Calculated properties

Task: estimate the PBEsol+DMFT result for MgLa2CrO6 (space group R-3) (-0.8% biaxial strain in the (0001) plane).
Answer: maximum PM-phase persistent d-shell moment 1.936 Bohr magnetons and instantaneous d-shell moment (maximum over sites) 2.278 Bohr magnetons

Q: What does LDA give for Ga2 Se1 Y2 (space group R3̄m) (remark: doubtful: it includes the strain energy of another functional's geometry)?
A: The E_form is -1.24 eV/atom.

Q: What does MACE-MPA-0 (machine-learned potential) give for Li6 Ti1 Y2 (space group P6/mmm)?
A: The bulk modulus K is 30 GPa.

Task: estimate the HSE06 result for kesterite-type CZGeS.
Answer: bulk modulus K 76 GPa

Q: What does r2SCAN give for fergusonite yttrium orthoniobate (space group C2/c) (+3.38% shear strain between [100] and [010])?
A: The harmonic mean of the directional hole effective masses is 1.843 m0, the E(ε) − E(0) is 2.502 meV per atom and the σ_shear is 1.888 GPa.

Q: What does r2SCAN give for Al1 Co3 Ni1 Ta1 (space group R3m)?
A: The electronic DOS in a window of about ±0.2 eV centered on the Fermi energy is 0.779 states/eV per atom, the spin polarization P close to the Fermi level is -7.96 % and the highest spin magnetic moment among all atomic sites is 1.374 Bohr magnetons.

Task: estimate the mBEEF result for CdAl4SbAs3Se (space group Pm) (+2.25% biaxial strain in the (100) plane).
Answer: effective mass of electrons 0.12 m0

Q: What does HSE06 give for Mg2Sc2O5 (space group P63/mmc)?
A: The cell parameter a is 3.355 Å, the lattice constant c is 22.58 Å, the density ρ is 3.298 g/cm^3, the average nearest-neighbour interatomic distance is 1.996 Å, the minimum distance from Sc to its nearest neighbors is 1.937 Å and the distance from Sc to its farthest first-shell neighbor is 2.183 Å.